Calculated properties

Within r²SCAN+U, Ba7Ca2Mn3Cr2O20 in #12 is found to have a gap slope with pressure of -1.5 meV/GPa, a calculated gap slope with log volume of 0.15 eV, a calculated least direct gap slope with log volume of 0.14 eV, a log moment slope with log volume of 0.27 and a hydrostatic bulk modulus of 95.2 GPa.

Within r²SCAN+U, Na3CoO3 in P-1 is found to have a gap slope with pressure of -6.2 meV/GPa, a calculated gap slope with log volume of 0.35 eV, a calculated least direct gap slope with log volume of 0.30 eV, a log moment slope with log volume of 0.02 and a hydrostatic bulk modulus of 56.4 GPa.